HISS + transition-state theory with a kT/h prefactor gives near-interface trivalent germanium (two Ge back bonds, one O back bond), SiO$_{2}$ on Ge(001) (0.6 Å into the Ge from interface 1, total charge 0, reaction: Ge• + H2 → Ge-H + H) (remark: one path at one site in one model; the released atom ends up bonded, not free; not checked against measurements) a log10 of the zero-point-corrected forward rate per second (at 125 °C) of 1.3 and a log10 of the zero-point-corrected forward rate per second (at 400 °C) of 6.3.

HISS + transition-state theory with a kT/h prefactor predicts that a regular O atom near the interface of amorphous Al2O3 on amorphous InGa3Zn2O8 (1.2 Å into the amorphous Al2O3 from interface 1, total charge +1, reaction: O-H → H on another O, sought towards the channel's middle) (remark: one path at one site in one model; the reactants have a lower arrangement; not checked against measurements) has a log10 of the zero-point-corrected forward rate per second (at 125 °C) of 8.0 and a log10 of the zero-point-corrected forward rate per second (at 400 °C) of 10.2.

RPBE + transition-state theory with a kT/h prefactor gives an ordinary bond between two As atoms in the near-interface region of Al$_{2}$O$_{3}$ on (001)-oriented, As-terminated In$_{0.5}$Ga$_{0.5}$As (1.2 Å into the In0.5Ga0.5As from interface 1, the upper As-terminated (001) face of In0.5Ga0.5As against Al2O3, total charge 0, reaction: among the atoms of As-As + HF, a step that breaks As-As, Al-O and F-H and forms As-As, As-H, Al-F and Al-F) (remark: one path at one site in one model; a more direct path may be much lower; an end point may not be fully relaxed; the path dips below its start; not checked against measurements) a log10 of the zero-point-corrected forward rate per second (at 125 °C) of 9.6 and a log10 of the zero-point-corrected forward rate per second (at 400 °C) of 11.2.

HISS + transition-state theory with a kT/h prefactor predicts that a Si dangling bond (backed by three Si) near the interface of HfO2 on Si(001) (0.7 Å into the Si from interface 2, the lower (001) face of Si against HfO2, total charge +1, reaction: Si-H → bare Si + H in a nearby bond) (remark: one path at one site in one model; a carrier stays in the bands, so the reacting atoms have another charge; the same calculation in HSE06 missed its lab check) has a log10 of the zero-point-corrected forward rate per second (at 125 °C) of -13.7 and a log10 of the zero-point-corrected forward rate per second (at 400 °C) of -2.6.

r²SCAN + transition-state theory with a kT/h prefactor predicts that an O vacancy near the interface of amorphous Al$_{2}$O$_{3}$ on bixbyite In$_{2}$O$_{3}$(001) (4.8 Å into the bixbyite In2O3 from interface 2, total charge 0, reaction: the O vacancy + H2 → 2 H on its cations) (remark: one path at one site in one model; not checked against measurements) has a log10 of the zero-point-corrected forward rate per second (at 125 °C) of 6.8, a log10 of the zero-point-corrected forward rate per second (at 400 °C) of 9.5, a log10 of the zero-point-corrected reverse rate per second (at 125 °C) of -4.1 and a log10 of the zero-point-corrected reverse rate per second (at 400 °C) of 3.1.

HISS + transition-state theory with a kT/h prefactor predicts that V_O defect in the interface region of a-SiO$_{2}$ on a-InGaZnO$_{4}$ (1.6 Å into the amorphous SiO2 from interface 1, total charge 0, reaction: the O vacancy + H2 → 2 H on its cations) (remark: one path at one site in one model; the bonds that change differ from those named; may include a change elsewhere in the stack; not checked against measurements) has a log10 of the zero-point-corrected forward rate per second (at 125 °C) of -12.3, a log10 of the zero-point-corrected forward rate per second (at 400 °C) of -1.8, a log10 of the zero-point-corrected reverse rate per second (at 125 °C) of -18.4 and a log10 of the zero-point-corrected reverse rate per second (at 400 °C) of -5.4.

r²SCAN+rVV10 + transition-state theory with a kT/h prefactor gives oxygen vacancy (V_O) in the vicinity of the Al$_{2}$O$_{3}$/Ge(001) interface (0.4 Å into the amorphous Al2O3 from interface 1, the upper (001) face of Ge against Al2O3, total charge 0, reaction: among the atoms of the O vacancy + H2, a step that breaks Ge-H, Ge-H and Al-O and forms Ge-H, Ge-H, Ge-O, O-Al, Al-O and Al-H) (remark: one path at one site in one model; a more direct path may be much lower; not checked against measurements) a log10 of the zero-point-corrected forward rate per second (at 125 °C) of -0.5, a log10 of the zero-point-corrected forward rate per second (at 400 °C) of 5.2, a log10 of the zero-point-corrected reverse rate per second (at 125 °C) of 4.6 and a log10 of the zero-point-corrected reverse rate per second (at 400 °C) of 8.2.

RPBE + transition-state theory with a kT/h prefactor predicts that a •O=Hf2 center near the interface of a-HfO$_{2}$ with single-layer WSe$_{2}$ (1.2 Å into the amorphous HfO2 from interface 2, total charge 0, reaction: O-H → bare O + H on a nearby anion) (remark: one path at one site in one model; not checked against measurements) has a log10 of the zero-point-corrected forward rate per second (at 125 °C) of 9.4 and a log10 of the zero-point-corrected forward rate per second (at 400 °C) of 11.1.

HSE06 + transition-state theory with a kT/h prefactor gives a Ge dangling bond (backed by three Ge) near the interface of GeO2 on Ge(001) (1.5 Å into the Ge from interface 2, total charge +1, reaction: Ge-H + H in a bond of the channel → bare Ge + H2) (remark: one path at one site in one model; the reactants have a lower arrangement; not checked against measurements) a log10 of the zero-point-corrected forward rate per second (at 125 °C) of 3.7 and a log10 of the zero-point-corrected forward rate per second (at 400 °C) of 7.7.

r²SCAN+rVV10 + transition-state theory with a kT/h prefactor gives an S vacancy near the interface of amorphous HfO2 on monolayer MoS2 (1.5 Å into the monolayer MoS2 from interface 1, total charge +1, reaction: H in the S vacancy → the vacancy + H on a nearby anion) (remark: one path at one site in one model; not checked against measurements) a log10 of the zero-point-corrected forward rate per second (at 125 °C) of -6.2 and a log10 of the zero-point-corrected forward rate per second (at 400 °C) of 1.8.

RPBE + transition-state theory with a kT/h prefactor predicts that a threefold-coordinated Ga atom with one dangling bond and three N neighbours, near the interface between Si$_{3}$N$_{4}$ and the polar faces of Al$_{0.25}$Ga$_{0.75}$N (0.6 Å into the Al0.25Ga0.75N from interface 1, the metal face, (0001), of Al0.25Ga0.75N against Si3N4, total charge 0, reaction: among the atoms of Ga• + HF, a step that breaks Al-H and N-H and forms H-H) (remark: one path at one site in one model; a more direct path may be much lower; a carrier stays in the bands, so the reacting atoms have another charge; not checked against measurements) has a log10 of the zero-point-corrected forward rate per second (at 125 °C) of 3.8 and a log10 of the zero-point-corrected forward rate per second (at 400 °C) of 7.7.

HSE06 + transition-state theory with a kT/h prefactor gives Si dangling bond (Ge, O, Si back bonds) near the interface in HfO$_{2}$/SiO$_{2}$/Si$_{0.75}$Ge$_{0.25}$(001) strained to match Si (0.6 Å into the Si0.75Ge0.25 from interface 1, the upper (001) face of Si0.75Ge0.25 against SiO2, total charge 0, reaction: Si-H + NH3 → Si-NH2 + H2) (remark: one path at one site in one model; the molecule starts bonded to another atom; an end point may not be fully relaxed; more than one step, with one saddle converged; not checked against measurements) a log10 of the zero-point-corrected forward rate per second (at 125 °C) of -33.6 and a log10 of the zero-point-corrected forward rate per second (at 400 °C) of -14.4.

RPBE + transition-state theory with a kT/h prefactor predicts that a dangling bond on a Si atom back-bonded to three O atoms near the interface between nitrided SiO$_{2}$ and Si(001) (5.8 Å into the amorphous SiO2 from interface 1, total charge 0, reaction: Si• + H2 → Si-H + H) (remark: one path at one site in one model; the same calculation in HSE06 missed its lab check) has a log10 of the zero-point-corrected forward rate per second (at 125 °C) of 9.6 and a log10 of the zero-point-corrected forward rate per second (at 400 °C) of 11.2.

RPBE + transition-state theory with a kT/h prefactor gives a regular Si-O bond near the interface of Al2O3 on Si(001) (0.0 Å into the Si from interface 1, the upper (001) face of Si against Al2O3, total charge 0, reaction: Si-O + H2O → Si-OH + H-O) (remark: one path at one site in one model; the bonds that change differ from those named; not checked against measurements) a log10 of the zero-point-corrected forward rate per second (at 125 °C) of -12.7, a log10 of the zero-point-corrected forward rate per second (at 400 °C) of -2.0, a log10 of the zero-point-corrected reverse rate per second (at 125 °C) of 3.9 and a log10 of the zero-point-corrected reverse rate per second (at 400 °C) of 7.8.

HISS + transition-state theory with a kT/h prefactor predicts that host O atom near the interface of a-Al$_{2}$O$_{3}$ on a-InGaZn$_{4}$O$_{7}$ (0.2 Å into the amorphous Al2O3 from interface 1, total charge +1, reaction: O-H → H on another O, sought towards the channel's middle) (remark: one path at one site in one model; the reactants have a lower arrangement; not checked against measurements) has a log10 of the zero-point-corrected forward rate per second (at 125 °C) of 0.9 and a log10 of the zero-point-corrected forward rate per second (at 400 °C) of 6.0.

HISS + transition-state theory with a kT/h prefactor predicts that vacant N site near the boundary between Al$_{2}$SiO$_{5}$ and GaN(0001) (1.5 Å into the GaN from interface 1, the Ga face, (0001), of GaN against Al2SiO5, total charge +1, reaction: the N vacancy + H2 → 2 H on its cations) (remark: one path at one site in one model; not checked against measurements) has a log10 of the zero-point-corrected forward rate per second (at 125 °C) of 9.3, a log10 of the zero-point-corrected forward rate per second (at 400 °C) of 11.0, a log10 of the zero-point-corrected reverse rate per second (at 125 °C) of -10.2 and a log10 of the zero-point-corrected reverse rate per second (at 400 °C) of -0.5.